With PET-MAD-S 1.6 (machine-learned potential), we obtain for SiO2 (I41/amd) a relative total energy (P3221 phase taken as zero) of 218.0 meV/atom.
Calculations on rock-salt mercuric telluride (starting from the R-3m structure) with rSCAN (remark: doubtful: it includes the strain energy of another functional's geometry) yield a relative total energy (P3221 phase taken as zero) of 102.3 meV/atom.